Simulation summary

Calculations on CuCr2S4 in Fd-3m with r²SCAN yield a minimum Cu–S interatomic distance of 2.25 angstrom and a minimum Cr–S interatomic distance of 2.39 angstrom.
With r2SCAN+U, we obtain for Sr5BiNi2O10 in I4/mmm a ΔHf of -2.2 eV per atom.
With r²SCAN, we obtain for MgZnO2 in P3m1 a 1D u_rms(Mg) at 0 K of 0.050 angstrom, a 1D u_rms(Zn) at 0 K of 0.042 angstrom and a 1D u_rms(O) at 0 K of 0.054 angstrom.
Calculations on the XPS Bi 4f signal of ZrBi in Cmcm (reference: bismuth, in space group 166) with r²SCAN yield an electron binding energy with the Fermi level taken as zero of 156.37 eV, a binding energy shift ΔEB of -0.63 eV, an initial-state contribution to the core-level shift of -0.52 eV and a core-hole screening contribution to the binding energy shift of -0.11 eV.
Calculations on BiGaTeO6 in P312 with r²SCAN yield a 1D u_rms(Bi) at 298 K of 0.079 angstrom, a 1D u_rms(Ga) at 298 K of 0.070 angstrom, a 1D u_rms(Te) at 298 K of 0.060 angstrom and a 1D u_rms(O) at 298 K of 0.083 angstrom.
With r2SCAN with spin–orbit coupling, we obtain for K2PdBr4 in P4/mmm (remark: The undoped crystal's own electrons and holes change the coefficient by 10 μV/K or more up to 10¹⁸ per cm³ at 900 K, and the second set's often at heavier doping and lower temperature too. Those values hang on the gap, and on giving electrons and holes the same relaxation time. r2SCAN usually makes a gap too narrow. HSE06 gives these bands a gap of 2.42 eV) an undoped thermopower S at 900 K with relaxation time inversely proportional to the DOS of -746 μV/K.
With r2SCAN+rVV10 and r2SCAN, we obtain for Cd3BeSe4 in P-43m a peak electromechanical coupling k² of the shear thickness mode of 1.1 %, a largest effective transverse piezoelectric coefficient of a clamped film of 0.17 C/m2 and a maximum piezoelectric energy-harvesting figure of merit (FOM) of 0.3 GPa.
With r2SCAN and r2SCAN+rVV10, we obtain for stibnite (Sb2S3) a highest longitudinal-optic (LO) polar mode frequency of 345 1/cm.